Computed values

| crystal | space group | system | theory | remark | highest zone-center phonon [cm⁻¹] |
|---|---|---|---|---|---|
| GeSi2O6 | C2 | +4.5% shear strain between [010] and [100] | rigid-ion Morse (force field) | without LO-TO splitting | 1050 |
| Mg2ZrTiO6 | P4/mmm | - | rigid-ion Morse (force field) | without LO-TO splitting | 1074 |
| AgCuHgI4 | P222 | - | PET-MAD-S 1.6 (machine-learned potential) | without LO-TO splitting | 140 |
| tungsten diselenide | - | 2D sheet | GGA-PBE | without LO-TO splitting | 300 |